Calculated properties

V4Zr4Ge3Si (Cmcm) by DFT (r2SCAN) => B0 135 GPa
GeTa2O6 (C2/c) by r²SCAN+rVV10 => crystal density 7.87 g/cm³, formation energy with respect to competing phases 25 meV per atom, E_coh per atom 6.93 eV per atom
orthorhombic TiGdO3 by hybrid DFT (HSE06) => calculated bandgap energy 2.00 eV
Y2SeS2 (Immm) by r²SCAN+rVV10 => magnetic moment per atom 0.00 μ_B/atom
BaSmAlO4 (P212121) by DFT (r2SCAN) => G-modulus 64 GPa, tensile modulus 164 GPa
NaLi2Ga2O6B (Cmc21) by r²SCAN+rVV10 => G-modulus 33 GPa, tensile modulus 89 GPa
Cu2Ti3O8 (C2/m) by r²SCAN+U+rVV10 => crystal density 4.71 g/cm³, formation energy with respect to competing phases 89 meV per atom
Ni9Si2As (P4/mmm) by DFT (r2SCAN) => heat of formation -0.33 eV per atom
MgLi2GeSe4 (Pmn21) by derived from HSE06, and from the study of doping limits (r²SCAN+rVV10, against HSE06's band edges) => doping-limit window width 0.85 eV
Zn11Mg3O14 (P3) by r²SCAN+rVV10 => mean atomic volume 11.7 Å^3/atom
CaV3O4 (Pmma) by r²SCAN+U => B0 163 GPa
Gd15PbO24 (P1) by DFT (r2SCAN) => B0 139 GPa